Simulation summary

amorphous Si81Ca19 oxide by r²SCAN+rVV10 (remark: a learned potential made the glass; the cells have voids) => harmonic phonon specific heat at 100 K 0.272 J/g·K, harmonic phonon specific heat at 150 K 0.422 J/g·K, harmonic phonon specific heat at 200 K 0.545 J/g·K, harmonic phonon specific heat at 250 K 0.647 J/g·K, harmonic phonon specific heat at 300 K 0.731 J/g·K, harmonic phonon specific heat at 400 K 0.859 J/g·K
amorphous Zn0.38Sn0.33In0.29Ox by r²SCAN+rVV10 (remark: a learned potential made the glass) => minimum thermal conductivity at 300 K (Cahill-Pohl model) 0.92 W/mK, Cahill–Pohl κ_min(T → ∞) 1.0 W/mK, longitudinal sound velocity 4.96 km s⁻¹, shear-wave velocity V_S 2.51 km s⁻¹
a-Hf0.64Ta0.36O2.18 by r²SCAN with HSE06's shift (remark: a learned potential made the glass) => calculated optical band gap (Tauc) 4.735 eV, refractive index (633 nm) 2.134
a-Ge0.49Sb0.18Se0.33 by r²SCAN with HSE06's shift (remark: a learned potential made the glass) => refractive index (1550 nm) 4.435
amorphous silicon aluminum barium oxynitride (Al/(Si+Al+Ba) = 0.24, Ba/(Si+Al+Ba) = 0.09, N/(N+O) = 0.48) by r²SCAN+rVV10 (remark: a learned potential made the glass) => ρ 3.183 g/cm^3, Young's modulus 137.323 GPa, average number of nearest neighbors per cation 4.433, mean bond distance 1.942 Å, E_form -2.101 eV/atom
a-Sn0.68Zn0.23Hf0.09O1.77 by r²SCAN+rVV10 (remark: a learned potential made the glass) => high-frequency dielectric constant ε_∞ 4.22, static dielectric constant (electronic + ionic) 14.3
a-Si-H (23 at.% H, balance Si, density 2.113 g/cm³) by r²SCAN+rVV10 (remark: a learned potential made the glass; this method failed its lab check; its conductivities tend to be low) => Allen-Feldman thermal conductivity at 600 K 0.628 W/mK
a-Al0.76Si0.24O1.62 by r²SCAN with HSE06's shift (remark: a learned potential made the glass) => calculated optical band gap (Tauc) 5.829 eV, refractive index (633 nm) 1.644
a-As0.34Te0.66 by r²SCAN+rVV10 (remark: a learned potential made the glass; its conductivities tend to be high) => minimum thermal conductivity at 300 K (Cahill-Pohl model) 0.24 W/mK, Cahill–Pohl κ_min(T → ∞) 0.24 W/mK, longitudinal sound velocity 2.18 km s⁻¹, shear-wave velocity V_S 1.18 km s⁻¹
amorphous Al90Si10 oxide by r²SCAN+rVV10 (remark: a learned potential made the glass) => ρ 3.129 g/cm^3, Young's modulus 161.240 GPa, average number of nearest neighbors per cation 4.533, mean bond distance 1.796 Å, E_form -3.189 eV/atom
amorphous Al63Si37 oxide by r²SCAN with HSE06's shift (remark: a learned potential made the glass) => calculated optical band gap (Tauc) 6.090 eV, refractive index (633 nm) 1.607
amorphous Si29In17Te54 by r²SCAN+rVV10 (remark: a learned potential made the glass) => ρ 4.813 g/cm^3, Young's modulus 24.257 GPa, average coordination number 2.917, mean bond distance 2.639 Å, E_form -0.086 eV/atom
a-La0.6Zr0.4O1.7 by r²SCAN+rVV10 (remark: a learned potential made the glass; this method failed its lab check; its conductivities tend to be low) => Allen-Feldman thermal conductivity at 600 K 0.898 W/mK
a-In0.43Ga0.37Al0.13Zn0.07O1.465 by r²SCAN+rVV10 (remark: a learned potential made the glass) => harmonic phonon specific heat at 500 K 0.514 J/g·K, harmonic phonon specific heat at 600 K 0.531 J/g·K
a-Sb0.47Te0.24Se0.29 by r²SCAN with HSE06's shift (remark: a learned potential made the glass; this method failed a lab check: Tauc gap, between like materials) => calculated optical band gap (Tauc) 0.775 eV
a-Al0.66Sc0.34O1.5 by DFT-r2SCAN (remark: a learned potential made the glass) => total dielectric constant (electronic + ionic) 12.296